Simulation summary

single Nb adatom at an A step (with a square microfacet) of Ir(111); transition-state theory on RPBE with r2SCAN+rVV10's prefactor (remark: the same calculation in r2SCAN+rVV10 missed its lab check on barriers); per-path rate constant for interlayer hopping down the step at 25 °C: 1.8e-05 s⁻¹; per-path rate constant for interlayer hopping down the step at 100 °C: 0.051 s⁻¹; per-path rate constant for interlayer hopping down the step at 250 °C: 440 s⁻¹; per-path rate constant for interlayer hopping down the step at 400 °C: 68000 s⁻¹
single Sb adatom at an A step (with a square microfacet) of Ru(0001); transition-state theory on PBEsol (remark: the same calculation in r2SCAN+rVV10 missed its lab check on barriers); per-path rate constant for interlayer hopping down the step at 25 °C: 33000 s⁻¹; per-path rate constant for interlayer hopping down the step at 100 °C: 1.1e+06 s⁻¹; per-path rate constant for interlayer hopping down the step at 250 °C: 6.5e+07 s⁻¹; per-path rate constant for interlayer hopping down the step at 400 °C: 6e+08 s⁻¹
a single In adatom at a B step (with a triangular microfacet) of Zn(0001); transition-state theory on RPBE with r2SCAN+rVV10's prefactor (remark: the same calculation in r2SCAN+rVV10 missed its lab check on barriers; only a scale, as the barrier is under 3 kT); per-path rate constant for interlayer hopping down the step at 400 °C: 5.2e+10 s⁻¹
single Nb adatom at an A step (with a square microfacet) of Ag(111); transition-state theory on RPBE with r2SCAN+rVV10's prefactor (remark: the same calculation in r2SCAN+rVV10 missed its lab check on barriers; the adatom is metastable, as it's lower once it enters or rearranges the surface); per-path rate constant for interlayer hopping down the step at 25 °C: 30 s⁻¹; per-path rate constant for interlayer hopping down the step at 100 °C: 4400 s⁻¹; per-path rate constant for interlayer hopping down the step at 250 °C: 1.3e+06 s⁻¹; per-path rate constant for interlayer hopping down the step at 400 °C: 3e+07 s⁻¹
single Bi adatom at an A step (with a square microfacet) of Os(0001); transition-state theory on RPBE with r2SCAN+rVV10's prefactor (remark: the same calculation in r2SCAN+rVV10 missed its lab check on barriers; only a scale, as the barrier is under 3 kT); per-path rate constant for interlayer hopping down the step at 250 °C: 1.1e+11 s⁻¹; per-path rate constant for interlayer hopping down the step at 400 °C: 1.8e+11 s⁻¹
single Nb adatom at a close-packed step of fcc Co(100); transition-state theory on r2SCAN+rVV10 with RPBE's prefactor (remark: this method missed its lab check on barriers; the adatom is metastable, as it's lower once it enters or rearranges the surface); per-path rate constant for interlayer hopping down the step at 25 °C: 0.0080 s⁻¹; per-path rate constant for interlayer hopping down the step at 100 °C: 6.2 s⁻¹; per-path rate constant for interlayer hopping down the step at 250 °C: 12000 s⁻¹; per-path rate constant for interlayer hopping down the step at 400 °C: 830000 s⁻¹
a single Pd adatom at a close-packed step of Pd(100); transition-state theory on RPBE with PBEsol's prefactor (remark: the same calculation in r2SCAN+rVV10 missed its lab check on barriers; the slab's magnetism may be an artefact); per-path rate constant for interlayer hopping down the step at 25 °C: 0.0051 s⁻¹; per-path rate constant for interlayer hopping down the step at 100 °C: 4.8 s⁻¹; per-path rate constant for interlayer hopping down the step at 250 °C: 11000 s⁻¹; per-path rate constant for interlayer hopping down the step at 400 °C: 860000 s⁻¹